Computed values

| Crystal | Space group | System | Theory | Electron affinity χ [eV] |
|---|---|---|---|---|
| Mg₂CdTe₃ | #9 | (010) face, film thickness 20.5 Å | HSE06 | 3.43 |